DFT results

cubic diamond (C), substitutional Zr atom (Zr_C), with 1 × 10²⁰ cm⁻³ of charge-neutral defects by PBEsol (partly with r²SCAN force constants) + T-matrix and Boltzmann transport (remark: the same calculation in r2SCAN missed its lab check; from a small supercell, whose images affect the defect strongly) => average phonon-defect relaxation rate 1/τ at 4 THz, force-constant change only 0.51 ns⁻¹, average phonon-defect relaxation rate 1/τ at 6 THz, force-constant change only 2.8 ns⁻¹, average phonon-defect relaxation rate 1/τ at 8 THz, force-constant change only 10 ns⁻¹, average phonon-defect relaxation rate 1/τ at 12 THz, force-constant change only 140 ns⁻¹, average phonon-defect relaxation rate 1/τ at 16 THz, force-constant change only 190 ns⁻¹, average phonon-defect relaxation rate 1/τ at 24 THz, force-constant change only 130 ns⁻¹
3C-SiC in F-43m, Ca on Si's site, charge +1, 3 unpaired electrons, no free-carrier scattering, 1e20 defects/cm³ by PBEsol (partly with r²SCAN force constants) + T-matrix and Boltzmann transport (remark: the same calculation in r2SCAN missed its lab check on dopants that give free carriers; the defect's scattering is probably a little low; leaves out scattering by the defect's spin or reorientation; from a small supercell, whose images affect the defect strongly) => average phonon-defect relaxation rate 1/τ at 2 THz, force-constant change only 1.6 ns⁻¹, average phonon-defect relaxation rate 1/τ at 3 THz, force-constant change only 18 ns⁻¹, average phonon-defect relaxation rate 1/τ at 4 THz, force-constant change only 470 ns⁻¹, average phonon-defect relaxation rate 1/τ at 6 THz, force-constant change only 91 ns⁻¹, average phonon-defect relaxation rate 1/τ at 8 THz, force-constant change only 110 ns⁻¹, average phonon-defect relaxation rate 1/τ at 12 THz, force-constant change only 100 ns⁻¹
β-Ga₂O₃ in C2/m, Fe interstitial (Feᵢ), q = +1, S = 3/2, without phonon–carrier scattering, n_def = 1×10²⁰ cm⁻³ by r²SCAN + T-matrix and Boltzmann transport (remark: this method missed its lab check on dopants that give free carriers; the defect's scattering is probably a little low; leaves out scattering by the defect's spin or reorientation; the longest shear waves are probably too slow; rough, as an atom is too loosely held to be harmonic) => average phonon-defect relaxation rate 1/τ at 1 THz, force-constant change only 0.62 ns⁻¹